r2SCAN+D3(BJ)+SOC gives tetragonal MgZr<sub>2</sub>Pt<sub>9</sub> (#123) (-1% biaxial strain parallel to (110)) a DOS near E<sub>F</sub> (about ±0.4 eV) of 0.505 states/eV per atom. r2SCAN-L predicts that orthorhombic VMo<sub>3</sub>B<sub>4</sub> (#36) (Cmc21 ordering, 40% unlike pairs) has a DOS near E<sub>F</sub> (about ±0.4 eV) of 0.525 states/eV per atom.